SiF2* → SiF* + F* on Mo(110)
functional: rev-vdW-DF2
remark: this method missed its lab check
activation barrier from the adsorbed reactant: 0.30 eV
energy of the transition state relative to the gas-phase reactant: -2.10 eV

CH3O* → HCHO* + H* on Ru(10-11)
functional: rev-vdW-DF2
remark: this method missed its lab check
activation barrier from the adsorbed reactant: 0.73 eV